When Sr2Ca2CoFe3O12 (space group Pm) is calculated with r2SCAN+U, the mean atoms-in-molecules (AIM) charge on Sr is 1.62 e, the mean atoms-in-molecules (AIM) charge on Ca is 1.63 e, the mean atoms-in-molecules (AIM) charge on Co is 1.77 e, the mean atoms-in-molecules (AIM) charge on Fe is 1.97 e and the mean atoms-in-molecules (AIM) charge on O is -1.18 e.